gaseous CrOBr (name: bromooxochromium) was studied in ωB97M-V without VV10//ωB97X-D3(BJ) (remark: not checked against measurements), where its mean static electronic polarizability ⟨α⟩ equals 8.76 Å^3.
gaseous BMe2 (name: dimethylboron) was studied in ωB97M-V without VV10//ωB97X-D3(BJ) (remark: not checked against measurements), where its mean static electronic polarizability ⟨α⟩ equals 7.07 Å^3.
gaseous RuOCl4 (name: tetrachlorooxoruthenium) was studied in ωB97M-V without VV10//ωB97X-D3(BJ) (remark: not checked against measurements), where its mean static electronic polarizability ⟨α⟩ equals 15.6 Å^3.
Within ωB97M-V without VV10//ωB97X-D3(BJ), gaseous InClBr (name: bromochloroindium) (remark: not checked against measurements) is found to have a mean static electronic polarizability ⟨α⟩ of 11.8 Å^3.
gaseous BaI (name: barium monoiodide) was studied in ωB97M-V without VV10//ωB97X-D3(BJ) (remark: not checked against measurements), where its mean static electronic polarizability ⟨α⟩ equals 41.5 Å^3.
Within ωB97M-V without VV10//ωB97X-D3(BJ), gaseous WO(OMe)2 (name: dimethoxooxotungsten) (remark: not checked against measurements) is found to have a mean static electronic polarizability ⟨α⟩ of 12.5 Å^3.
Within ωB97M-V without VV10//ωB97X-D3(BJ), gaseous GeCl3 (name: trichlorogermyl radical) (remark: not checked against measurements) is found to have a mean static electronic polarizability ⟨α⟩ of 11.2 Å^3.
gaseous PbOCl (name: chlorooxolead) was studied in ωB97M-V without VV10//ωB97X-D3(BJ) (remark: not checked against measurements), where its mean static electronic polarizability ⟨α⟩ equals 8.83 Å^3.
gaseous Si(CH2SiMe3)F3 (name: trifluoro(trimethylsilylmethyl)silane) was studied in ωB97M-V without VV10//ωB97X-D3(BJ) (remark: not checked against measurements), where its mean static electronic polarizability ⟨α⟩ equals 14.3 Å^3.
gaseous HfCpMe2 (name: (cyclopentadienyl)dimethylhafnium) was studied in ωB97M-V without VV10//ωB97X-D3(BJ) (remark: not checked against measurements), where its mean static electronic polarizability ⟨α⟩ equals 18.6 Å^3.
gaseous MoF3 (name: molybdenum trifluoride) was studied in ωB97M-V without VV10//ωB97X-D3(BJ) (remark: not checked against measurements), where its mean static electronic polarizability ⟨α⟩ equals 5.41 Å^3.
Within ωB97M-V without VV10//ωB97X-D3(BJ), gaseous Hf(NCO)3 (name: tris(isocyanato)hafnium) (remark: not checked against measurements) is found to have a mean static electronic polarizability ⟨α⟩ of 17.4 Å^3.
Within ωB97M-V without VV10//ωB97X-D3(BJ), gaseous MoF5Cl (name: chloropentafluoromolybdenum) (remark: not checked against measurements) is found to have a mean static electronic polarizability ⟨α⟩ of 9.61 Å^3.
Within ωB97M-V without VV10//ωB97X-D3(BJ), gaseous TiMe4 (name: tetramethyltitanium) (remark: not checked against measurements) is found to have a mean static electronic polarizability ⟨α⟩ of 14.5 Å^3.
Within ωB97M-V without VV10//ωB97X-D3(BJ), gaseous GaH2Et (name: ethyldihydridogallium) (remark: not checked against measurements) is found to have a mean static electronic polarizability ⟨α⟩ of 8.52 Å^3.
Within ωB97M-V without VV10//ωB97X-D3(BJ), gaseous Ru(dmbd)(CO)2 (name: dicarbonyl(2,3-dimethylbutadiene)ruthenium) (remark: not checked against measurements) is found to have a mean static electronic polarizability ⟨α⟩ of 20.5 Å^3.
gaseous ZnS (name: zinc monosulfide) was studied in ωB97M-V without VV10//ωB97X-D3(BJ) (remark: not checked against measurements), where its mean static electronic polarizability ⟨α⟩ equals 8.91 Å^3.
gaseous Mn(OAc)2 (name: bis(acetato)manganese) was studied in ωB97M-V without VV10//ωB97X-D3(BJ) (remark: not checked against measurements), where its mean static electronic polarizability ⟨α⟩ equals 12.3 Å^3.
gaseous TiCl(OEt) (name: chloro(ethoxo)titanium) was studied in ωB97M-V without VV10//ωB97X-D3(BJ) (remark: not checked against measurements), where its mean static electronic polarizability ⟨α⟩ equals 13.0 Å^3.
Within ωB97M-V without VV10//ωB97X-D3(BJ), gaseous InHBr (name: bromohydridoindium) (remark: not checked against measurements) is found to have a mean static electronic polarizability ⟨α⟩ of 10.1 Å^3.
Within ωB97M-V without VV10//ωB97X-D3(BJ), gaseous Te(SiH3)Cl (name: chloro(silyl)tellurium) (remark: not checked against measurements) is found to have a mean static electronic polarizability ⟨α⟩ of 12.6 Å^3.
Within ωB97M-V without VV10//ωB97X-D3(BJ), gaseous InH(NEt2) (name: (diethylamido)hydridoindium) (remark: not checked against measurements) is found to have a mean static electronic polarizability ⟨α⟩ of 15.9 Å^3.
Within ωB97M-V without VV10//ωB97X-D3(BJ), gaseous TaMe5 (name: pentamethyltantalum) (remark: not checked against measurements) is found to have a mean static electronic polarizability ⟨α⟩ of 17.2 Å^3.
Within ωB97M-V without VV10//ωB97X-D3(BJ), gaseous InMe2(iBu) (name: isobutyldimethylindium) (remark: not checked against measurements) is found to have a mean static electronic polarizability ⟨α⟩ of 17.0 Å^3.
gaseous Si(NMe2)(OMe) (name: (dimethylamido)(methoxo)silicon) was studied in ωB97M-V without VV10//ωB97X-D3(BJ) (remark: not checked against measurements), where its mean static electronic polarizability ⟨α⟩ equals 12.5 Å^3.
gaseous SnCl (name: tin monochloride) was studied in ωB97M-V without VV10//ωB97X-D3(BJ) (remark: not checked against measurements), where its mean static electronic polarizability ⟨α⟩ equals 9.83 Å^3.
gaseous SnHCl (name: chlorohydridotin) was studied in ωB97M-V without VV10//ωB97X-D3(BJ) (remark: not checked against measurements), where its mean static electronic polarizability ⟨α⟩ equals 8.72 Å^3.
gaseous Mo(CO)4(PF3) (name: tetracarbonyl(trifluorophosphine)molybdenum) was studied in ωB97M-V without VV10//ωB97X-D3(BJ) (remark: not checked against measurements), where its mean static electronic polarizability ⟨α⟩ equals 19.8 Å^3.
Within ωB97M-V without VV10//ωB97X-D3(BJ), gaseous Al(CH2SiMe3)Cl2 (name: dichloro(trimethylsilylmethyl)aluminium) (remark: not checked against measurements) is found to have a mean static electronic polarizability ⟨α⟩ of 18.6 Å^3.
Within ωB97M-V without VV10//ωB97X-D3(BJ), gaseous GeH2(OH)2 (name: dihydroxygermane) (remark: not checked against measurements) is found to have a mean static electronic polarizability ⟨α⟩ of 5.91 Å^3.
Within ωB97M-V without VV10//ωB97X-D3(BJ), gaseous InBr (name: indium monobromide) (remark: not checked against measurements) is found to have a mean static electronic polarizability ⟨α⟩ of 10.0 Å^3.
gaseous AlMe2(iBu) (name: isobutyldimethylaluminium) was studied in ωB97M-V without VV10//ωB97X-D3(BJ) (remark: not checked against measurements), where its mean static electronic polarizability ⟨α⟩ equals 15.4 Å^3.